Computed values

1. Al3BiAsSb (11-20) (#156), 8.6 Å film: DFT (LDA) calculated band gap 0.71 eV
2. NbTiO4 (010) (#65), 6.8 Å film: DFT-r2SCAN E_vac − EF 4.04 eV
3. ZrTiSi2 (#11): PET-MAD-S 1.6 (machine-learned potential) (remark: without LO-TO splitting) highest optical phonon frequency at Γ 422 1/cm
4. cubic SrTiO3 (Pm-3m), V substituting for Ti, 25% V: revPBE total spin magnetic moment of the cell 1 μB, maximum local spin moment 0.613 μB
5. Sn2Ge2SeS3, sheet: rev-vdW-DF2 (remark: doubtful) VBM depth below vacuum 4.98 eV
6. Pb3SO6 (P21/m): rev-vdW-DF2 mean interlayer spacing ⟨d⟩ 7.929 Å
7. NiCuAl2 (110) (#123), 6.1 Å film: DFT-PBEsol nearest-neighbor distance averaged over all atoms 2.465 Å, film thickness measured between the outermost atomic centers 4.233 Å, shortest nearest-neighbor distance 2.383 Å
8. HfTa2WO8 (P-1): PET-OMat-S (machine-learned potential) (remark: doubtful: it relaxed to a cell whose proportions differ from the given one's by over 8%) cell volume per atom 12.4 Å³ per atom
9. Al2PAs (#115): PET-MAD-S 1.6+D3(BJ) (machine-learned potential) cell volume per atom 21.4 Å³ per atom
10. tungsten(IV) telluride (WTe2), sheet: DFT-PBEsol (remark: doubtful) lattice parameter a 3.445 Å, length of lattice vector b 6.244 Å
11. β-trigermanium tetranitride: MS2 calculated band gap 1.96 eV
12. Ga4AlN5 (#82), point defect Se_N (next to 4 Ga), 1 in 15: DFT-PBEsol ΔE_sub 3.32 eV